formula, symmetry, system, method, result, experiment
zinc-blende ZnSe, F-43m, +2.25% biaxial strain in the (001) plane, PW91, "hole mass (harmonic mean over directions) 0.201 m_e; energy relative to the unstrained cell 5.063 meV/atom; mean in-plane stress, positive in tension 1.558 GPa", "unstrained ZnSe (zincblende, F-43m): hole mass = 0.6 m_e"
rock-salt SrSe, Fm-3m, -0.75% uniaxial strain along [001], DFT-PBE, "hole mass (harmonic mean over directions) 0.420 m_e; energy relative to the unstrained cell 0.535 meV/atom; uniaxial stress, positive in tension -0.739 GPa", -